DFT results

crystal; system; method; remark; result
CF3C(O)CHC(CF2)OH adsorbed on Al/Cu-terminated η2-CuAl(001) (axes b < c < a); -; rev-vdW-DF2; some starts fell apart, so it may be short-lived; "nearest-neighbour O_ads–Al_surf distance 1.86 Å; nearest-neighbour C_ads–Al_surf distance 2.10 Å; longest O–C bond in the adsorbed species 1.50 Å; maximum C-C bond length within the adsorbate 1.54 Å; longest C–F bond in the adsorbed species 1.41 Å"
adsorbed OH on RhAl(110) (mixed Al/Rh termination, O precoverage 8.9 nm⁻²); 1.01 nm² cell; rev-vdW-DF2; "the surface itself rearranges; may include a further rebuilding of the surface"; "nearest-neighbour O_ads–Al_surf distance 1.70 Å; intra-adsorbate O–H bond length 0.96 Å"